Simulation summary

C4H5N3O2 in P1 | BLYP+D3 (remark: doubtful) | me*: 2.99 m0
ordered Hg0.2Zn0.8S0.6Se0.4 in #44 | WC | me*: 0.10 m0
CuLuBaS2Se in #63 | DFT-PBEsol | me*: 0.63 m0
Th2NAsO in #1 | r2SCAN+rVV10 | me*: 0.69 m0
α-WO3 in #129, shear strain of +2.25% between the [100] and [001] directions | DFT (LDA) (remark: doubtful) | me*: 0.22 m0 [expt.: unstrained WO3 (P21/c): electron mass 0.9 m_e (298 K, approximate value)]
CdI2-type SnSe2 | MS-PBEl | me*: 0.38 m0 [expt.: electron mass 2.9 m_e (trigonal, density-of-states)]
KFr3Br4 in #65, +3% [010] uniaxial strain, lateral dimensions fixed | DFT-PBEsol | me*: 0.34 m0
CsIF2 in #194 | DFT-PBEsol | me*: 0.87 m0
GeH4 in #217, at p = 1 GPa | rVV10 (remark: doubtful: two programs disagree under rVV10) | me*: 0.84 m0
Al3Ga4As7 in #146, at p = 6 GPa | DFT-PBEsol | me*: 0.32 m0
ordered Cs0.5Na0.5CdP in #99 | mTASK (remark: doubtful) | me*: 0.28 m0
CsAlAsH in P3m1, +1.6% biaxial strain in the (0001) plane | DFT-PBEsol | me*: 0.17 m0
SnS2 in Fd-3m | DFT-HSE06 | me*: 0.42 m0
C5H11NO2 in P21/c, at 4 GPa | r2SCAN+D3(BJ)-ATM (remark: doubtful) | me*: 3.45 m0
C5H9NO6S in #2, +3% [001] uniaxial strain | r2SCAN+D3(BJ) (remark: doubtful) | me*: 4.67 m0
C10H6Cl6N2O2 in P-1 | rVV10 | me*: 1.35 m0
SnGa2ZnO6 in #146, +3% [11-20] uniaxial strain, lateral dimensions fixed | DFT-HSE06 | me*: 0.23 m0
BaCa4Te3Se2 in Cm, +2.4% biaxial strain in the (010) plane | r2SCAN+D4 (remark: doubtful) | me*: 0.40 m0
LaAlTiO5 in C2/c, -3% biaxial strain in the (001) plane | DFT-HSE06 (remark: doubtful) | me*: 3.86 m0
Sr3Ga3Ge2TaO14 in #150, +3% (0001) biaxial strain, out-of-plane dimension fixed | DFT-PBEsol | me*: 0.40 m0
ordered PbZn2S0.5Se2.5 in #156 | DFT-HSE06 | me*: 1.14 m0
C3H6Cl6Si3 in #2, at p = 0.5 GPa | r2SCAN+D3(BJ)-ATM (remark: doubtful) | me*: 2.61 m0
SnAsSe in #52 | r2SCAN+rVV10 (remark: doubtful) | me*: 0.42 m0
ordered Cs2SnCl2I0.5Br1.5 in #38 | DFT-HSE06 | me*: 0.28 m0